At the LDA level, a substitutional Se impurity at the S site (Se_S) (site 1 of 3) in Nb1 S6 Sn2 (space group P-3m1) (1/24 substitution) (remark: doubtful: it includes the strain energy of another functional's geometry) shows an energy of substitution of 0.41 eV.
At the PBEsol level, Sn substituting for In in chalcopyrite CuInSe2 (space group I-42d) (1 in 8) shows an energy of substitution of 0.89 eV.